DFT (r2SCAN) predicts that KMn2Cr2O8 (Cm) has a net spin moment of 0.00 μB per atom. PBE0 predicts that NaPF6 (F-43m, cubic) has a net spin moment of 0.00 μB per atom. DFT (r2SCAN) predicts that CaB2S4 (I-4) has a net spin moment of 0.00 μB per atom. r2SCAN+rVV10 predicts that GaVO4 (I41md) has a net spin moment of 0.00 μB per atom. r2SCAN+rVV10 predicts that CuSr2O3 (Immm, orthorhombic) has a net spin moment of 0.00 μB per atom. r2SCAN+D4 predicts that LuOHBr2 (P2_1/m, monoclinic) has a net spin moment of 0.00 μB per atom. DFT (PBE) predicts that BeCr2O4 (Fd-3m) has a net spin moment of 0.00 μB per atom. r2SCAN+rVV10 gives SnZnLi5Sb (P-6m2, hexagonal) a net spin moment of 0.00 μB per atom. HSE06+D3 predicts that TlSbSe2 (P2_1/m, monoclinic) has a net spin moment of 0.00 μB per atom. DFT (PBE) gives NbLi3O4 (Pmn2_1, orthorhombic) a net spin moment of 0.00 μB per atom. DFT (r2SCAN) gives FeLaN2 (P3_121, trigonal) a net spin moment of 0.00 μB per atom. DFT (r2SCAN) predicts that VNiNa2F7 (Imma, orthorhombic) (remark: the magnetic order is undecided) has a net spin moment of 0.00 μB per atom. r2SCAN+rVV10 gives half-Heusler ScPtSb (F-43m) a net spin moment of 0.00 μB per atom. DFT (r2SCAN) gives Tc16Mn7Ca9O48 (R3, rhombohedral) a net spin moment of 0.44 μB per atom. hybrid DFT (HSE06) predicts that Ba3NS (C2/m, monoclinic) has a net spin moment of 0.00 μB per atom. DFT (r2SCAN) predicts that Ba2Rh3ZnP4 (C222) has a net spin moment of 0.00 μB per atom. DFT (r2SCAN) gives hexagonal TiB2 a net spin moment of 0.00 μB per atom. r2SCAN+rVV10 gives BaPb2As2 (R-3m) a net spin moment of 0.00 μB per atom. DFT (r2SCAN) predicts that AlZn2LiS4 (Pc, monoclinic) has a net spin moment of 0.00 μB per atom. r2SCAN+U gives Mn2OCl2 (Fdd2) a net spin moment of 0.00 μB per atom. DFT (PBE) predicts that RbLiZnS2 (I-4m2) has a net spin moment of 0.00 μB per atom. hybrid DFT (HSE06) gives Pb2ZnWO6 (R3) a net spin moment of 0.00 μB per atom. r2SCAN+rVV10 predicts that PdBaRbS7 (C2/m, monoclinic) has a net spin moment of 0.00 μB per atom. DFT (PBE) gives Co7PN (F-43m, cubic) a net spin moment of 0.93 μB per atom.